First-principles data

LiNd₂AgP₄ in No. 115, lattice fixed to that of LiNd₂AgAs₄
functional: DFT (PBE)
net spin moment: 0.75 μB per atom

PrMnCo in Ima2
functional: DFT (PBE)
remark: doubtful
net spin moment: 0.00 μB per atom